formula, space group, system, experimental value, theory, remark, γ_surf [J/m²]
MgO, Fm-3m, "(001) surface, 17.0 Å film", "surface energy = 1.2 J/m² ((001) face, extrapolated to 0 K)", PBE, -, 0.90
delta-hafnium nitride (001), -, thickness t = 11.3 Å, -, PBE, -, 1.49
Pb5S4Se (11-20), R-3m, thickness t = 4.2 Å, -, PBE, doubtful: it includes the strain energy of another functional's geometry, 0.19
Ta2Si (ditantalum silicide), I4/mcm, "(101) surface plane, thickness t = 7.7 Å", -, PBE, doubtful: it includes the strain energy of another functional's geometry, 2.61
Cd2HgSeTe2 (100), I-4m2, thickness t = 6.9 Å, -, revPBE+D3, doubtful: it includes the strain energy of another functional's geometry, 0.33
ZnBe3S2Se2 (11-20), R3m, thickness t = 5.4 Å, -, WC, doubtful: it includes the strain energy of another functional's geometry, 0.64
AlSc4N5 (100), C2/m, thickness t = 9.0 Å, -, PET-OMAD-S (machine-learned potential), -, 3.42
Pb2OFCl (110), Cmme, thickness t = 10.6 Å, -, PBE, -, 0.30
WCoP (001), Pnma, thickness t = 13.4 Å, -, r2SCAN+rVV10, doubtful: it includes the strain energy of another functional's geometry, 2.93
Al4YN5 (100), C2/m, thickness t = 13.0 Å, -, PBEsol, -, 2.64
NbTa2Ge6 (001), C222, thickness t = 20.4 Å, -, PBE, -, 1.74
AlGaInSb3 (11-20), P3m1, thickness t = 8.9 Å, -, PET-MAD-S 1.6 (machine-learned potential), -, 0.54